LDA on r2SCAN+rVV10 geometries gives an O vacancy at the 180° domain wall on (010) in polar orthorhombic (Pca2₁) HfO2 (tetragonal motif maintained across the boundary, polar layers not offset, defect with charge +2 at (0.25, 0.25, 0.25) in the paraelectric parent cell, O site in 4-fold coordination, 53 Å² of boundary per defect, boundary motion via O ions shifting inside their own cation tetrahedra) (remark: not checked against measurements; the wall slides freely from some places; uncorrected for its images' field, which can attract the wall) an overall DW propagation barrier across the defect site (easier direction) of 1.049 eV and a ΔE_barrier for the DW to pass the defect, overall, harder direction of 1.049 eV.